Calculated properties

Crystal & Method & O-Si distance in the transition state (breaking bond) [Å] & Magnitude of the transition state's imaginary frequency (rigid slab) [cm-1] & Net Bader charge on the adsorbate in the transition state [e] & Zero-point correction to the forward barrier [eV] \\
\hline
SiIOCH(CH3)2* → CH3CH(CH3)O* + SiI* on TiSi2(021) (C49, Si-term., a < c < b) & rev-vdW-DF2 & 2.26 & 160 & -0.76 & -0.03 \\